First-principles data

## AlRu (Pm-3m, No. 221), suspended (111)-oriented film, 0.78 nm in thickness,, 9 atomic planes, Al termination on each side, ordered Cl adsorption on the top surface at 6.5 atoms nm⁻²
RPBE on rescaled r2SCAN geometries results
remark: not checked against measurements
E_ads per Cl atom (vs. ½ Cl2, negative = exothermic, ZPE excluded): -2.20 eV